Al2PSb in Cm; PBE; shortest interatomic contact: 2.385 Å
jervisite (NaO6ScSi2); PBEsol; shortest interatomic contact: 1.604 Å
InN2Sc in C2/m; PBE; shortest interatomic contact: 2.248 Å
O'3-sodium nickel dioxide in C2/m; r2SCAN; shortest interatomic contact: 1.900 Å
gadolinium orthogallate (GdGaO3) in C2/m; PBEsol; shortest interatomic contact: 1.843 Å
GaAlAsP in Cm; r2SCAN; shortest interatomic contact: 2.361 Å
YTaO4 in P21; PBE; shortest interatomic contact: 1.952 Å
CuAl3 in C2/m; PBEsol; shortest interatomic contact: 2.632 Å
IrO4Ti in P2_1/c; PBEsol; shortest interatomic contact: 1.976 Å
InN5Sc2Y2 in C2/m; LDA; shortest interatomic contact: 2.206 Å
PbSeO3 in P21/m; PBE; shortest interatomic contact: 1.706 Å
Sb4Se3Te3 in C2/m; PBE; shortest interatomic contact: 2.812 Å